* orthorhombic NiZnSn8 (space group C222, orthorhombic): DFT (PBE) average DOS within approximately ±0.2 eV of the Fermi level 0.498 states/eV per atom
* monoclinic ZrTi3Si4 (space group Pm, monoclinic): DFT (PBEsol) volume 15.3 A^3/atom